First-principles data

Within r2SCAN+D3(BJ), MgGa2Se4 (magnesium gallium selenide) (No. 166) is found to have a lowest zone-center optical phonon frequency (negative if imaginary) of 35.94 1/cm.